DFT-HSE06 predicts that CuCoMo₂Nb₂Ti₂ in P4̄m2, tetragonal (remark: doubtful: it includes the strain energy of another functional's geometry) has a ΔE_mix vs. F4̄3m TiNbMoCo and F4̄3m TiNbMoCu of -67.61 meV per atom. DFT-HSE06 predicts that Ti4Nb4Mo4Co3Cu in P-43m (remark: doubtful: it includes the strain energy of another functional's geometry) has a ΔE_mix vs. F4̄3m TiNbMoCo and F4̄3m TiNbMoCu of 23.45 meV per atom.